At the DD-PBE0 on HSE06 geometries level, the Nᵢ–B(Ga) pair in wurtzite GaN in P6₃mc, No. 186 (charge +1, spin 1, about Cs symmetry, nucleus: Ga with 4 N at 1.96 to 2.03 Å, 3.37 Å from the atom with the most spin) shows a quadrupole coupling eQVzz/h of ⁶⁹Ga of -9.63 MHz and a net spin on the atom (in its Voronoi cell) of 0.003 electrons.